Computed values

According to PET-MAD, on a structure that it relaxed and DFT didn't, the (0001) face of In3Ni2 in P-3m1, no. 164 has an adsorption energy of H by a learned potential, which relaxed the structure of -0.36 eV, an adsorption energy of CO by a learned potential, which relaxed the structure of -1.39 eV and an adsorption energy of H less that of CO by a learned potential, which relaxed the structure of 1.03 eV. According to PET-MAD, on a structure that it relaxed and DFT didn't, the (10-11) face of Bi2Pd6As in P-62m, no. 189 has an adsorption energy of H by a learned potential, which relaxed the structure of -0.25 eV, an adsorption energy of S by a learned potential, which relaxed the structure of -0.69 eV and an adsorption energy of H less that of S by a learned potential, which relaxed the structure of 0.44 eV. At the learned potential, on a structure that it relaxed and DFT didn't level, the (001) surface of Nb3WB4 in Amm2 shows an adsorption energy of H by a learned potential, which relaxed the structure of -0.92 eV, an adsorption energy of OH by a learned potential, which relaxed the structure of -1.93 eV and an adsorption energy of H less that of OH by a learned potential, which relaxed the structure of 1.01 eV. At the learned potential, on a structure that it relaxed and DFT didn't level, the (001) surface of Er2NiBi2 in P-4m2 shows an adsorption energy of H by a learned potential, which relaxed the structure of 0.69 eV, an adsorption energy of CH3 by a learned potential, which relaxed the structure of 0.99 eV and an adsorption energy of H less that of CH3 by a learned potential, which relaxed the structure of -0.30 eV. According to PET-MAD, on a structure that it relaxed and DFT didn't, the (210) surface of NbRhP in Pnma has an adsorption energy of H by a learned potential, which relaxed the structure of -0.58 eV, an adsorption energy of S by a learned potential, which relaxed the structure of -2.04 eV and an adsorption energy of H less that of S by a learned potential, which relaxed the structure of 1.47 eV. At the learned potential, on a structure that it relaxed and DFT didn't level, the (0001) face of Ni3Gd in R-3m, no. 166 shows an adsorption energy of H by a learned potential, which relaxed the structure of -0.76 eV, an adsorption energy of N by a learned potential, which relaxed the structure of -0.91 eV and an adsorption energy of H less that of N by a learned potential, which relaxed the structure of 0.15 eV. At the learned potential, on a structure that it relaxed and DFT didn't level, the (100) face of NaCl-type GdP shows an adsorption energy of H by a learned potential, which relaxed the structure of 0.35 eV, an adsorption energy of CH3 by a learned potential, which relaxed the structure of 1.15 eV and an adsorption energy of H less that of CH3 by a learned potential, which relaxed the structure of -0.80 eV. At the PET-MAD, on a structure that it relaxed and DFT didn't level, the (0001) face of PdIrMo in P-3m1, no. 164 shows an adsorption energy of H by a learned potential, which relaxed the structure of -0.17 eV, an adsorption energy of CO by a learned potential, which relaxed the structure of -1.17 eV and an adsorption energy of H less that of CO by a learned potential, which relaxed the structure of 1.00 eV. At the learned potential, on a structure that it relaxed and DFT didn't level, the (001) face of PbNiNd2Sb in Pmm2, no. 25 shows an adsorption energy of H by a learned potential, which relaxed the structure of -0.25 eV, an adsorption energy of CH3 by a learned potential, which relaxed the structure of 0.72 eV and an adsorption energy of H less that of CH3 by a learned potential, which relaxed the structure of -0.96 eV. At the learned potential, on a structure that it relaxed and DFT didn't level, the (110) face of half-Heusler SnIrMn shows an adsorption energy of H by a learned potential, which relaxed the structure of -0.56 eV, an adsorption energy of OH by a learned potential, which relaxed the structure of -0.71 eV and an adsorption energy of H less that of OH by a learned potential, which relaxed the structure of 0.14 eV. According to PET-MAD, on a structure that it relaxed and DFT didn't, the (100) face of FeSi-type ZrSb has an adsorption energy of H by a learned potential, which relaxed the structure of -0.69 eV.